DFT results

ordered Fe<sub>3</sub>Ga<sub>0.5</sub>Al<sub>0.5</sub> (No. 123) was studied in r2SCAN meta-GGA, where its resistivity times mean free path along worst axis equals 18.4 ×10⁻¹⁶ Ω m² and its spin polarisation of current equals 23 %.

Within r2SCAN meta-GGA, ordered Mg<sub>2</sub>Ga<sub>0.5</sub>Al<sub>0.5</sub> (No. 38) is found to have a resistivity times mean free path along worst axis of 10.2 ×10⁻¹⁶ Ω m².

Within r²SCAN+U, MnPtAsO6 (C2/c) is found to have a resistivity times mean free path along worst axis of 717 ×10⁻¹⁶ Ω m² and a spin polarisation of current of 100 %.

Within r2SCAN meta-GGA, gold monoselenide (No. 15) is found to have a resistivity times mean free path along worst axis of 92.6 ×10⁻¹⁶ Ω m².